| crystal | symmetry | method | DOS within ~0.2 eV of EF [states/eV per atom] | spin polarization near EF [%] | highest spin moment of any atom [Bohr magnetons] |
|---|---|---|---|---|---|
| ZrFeMnGe2 | I-4m2 | PBEsol | 0.645 | -28.93 | 2.332 |